Calculated properties

crystal, symmetry, system, functional, Eg (PBEsol) [eV]
Pd₂MgSb, Fm3̄m, compare: mixture, GGA-PBEsol, 0.00
WMnPt6, P4/mmm, compare: mixture, GGA-PBEsol, 0.00
Cr4Al13Si4, F-43m, compare: mixture, GGA-PBEsol, 0.00
Y2Ni3Rh, R-3m, compare: elements, GGA-PBEsol, 0.00
AgCa₂Sr, Cmcm, compare: elements, GGA-PBEsol, 0.00
IrW₁₅C₁₆, Fmm2, compare: mixture, GGA-PBEsol, 0.00
zinc-blende beryllium polonide, -, compare: elements, GGA-PBEsol, 1.46
Zn2Sn2Sb3P, C2, compare: elements, GGA-PBEsol, 0.00
SnAg₂Sr₂, C2/c, compare: mixture, GGA-PBEsol, 0.00
Ni₆NbTe₂, I4mm, compare: mixture, GGA-PBEsol, 0.00